Formula, System, Theory, Displacement of H along the outward surface normal after 1.77 fs [Å], Displacement of H along the outward surface normal after 4.14 fs [Å], Displacement of H along the outward surface normal after 8.88 fs [Å], Displacement of H along the outward surface normal after 15.84 fs [Å], Displacement of H along the outward surface normal after 24.07 fs [Å], Displacement of H along the outward surface normal after 31.26 fs [Å]
β-Si3N4(0001) with 6.0 OH and 6.0 NH per nm², "recoil ejection of H from the surface, kick along the outward normal to the H atom, which has 1 H-N bond to the surface and lies 0.69 Å below the highest atom, 1.50 nm² cell at 0 K, one trajectory after a recoil of 5.403 eV", r2SCAN molecular dynamics, 0.53, 1.04, 1.55, 2.00, 2.56, 3.05